Calculated properties

formula & space group & method & remark & enthalpy of formation [eV/atom] \\
\hline
Ba3HfSn2O9 & Cmmm & DFT-r2SCAN & doubtful: it includes the strain energy of another functional's geometry & -2.9 \\
GeTiO4 & F-43m & revPBE & - & -2.1 \\
MoPI & P-6m2 & rev-vdW-DF2 & - & 0.1 \\
AlB2N2P & P3m1 & SCAN & - & -0.8 \\
ordered Ge0.9Si0.1 & Imm2 & DFT-r2SCAN & doubtful: it includes the strain energy of another functional's geometry & 0.0 \\
Na6VO5 & Cmcm & PBE+U & - & -1.8 \\
WReSe4 & P21/m & rev-vdW-DF2 & - & -0.4 \\
WMo2VTe8 & Pm & PBE+D3(BJ) & - & -0.2 \\
HgCd2S2Se & P3m1 & DFT-PBE & - & -0.5 \\
VSi4C5 & R3m & DFT-PBE & - & -0.1 \\
CdZnV2O7 & C2 & DFT (LDA) & - & -2.2 \\
Sn2Bi2Te5 & Cm & AM05 & doubtful: it includes the strain energy of another functional's geometry & -0.2 \\
YScAl2As4 & R-3m & DFT-PBE & doubtful: it includes the strain energy of another functional's geometry & -0.8 \\
ordered BiSbSe1.5Te1.5 & Cm & PET-MAD-S 1.6+D3(BJ) (machine-learned potential) & - & -0.3 \\
YScIn2N4 & Pm & DFT-r2SCAN & - & -1.0 \\
K4As3 & Cmcm & PBE+D3(BJ) & doubtful: it includes the strain energy of another functional's geometry & -0.4 \\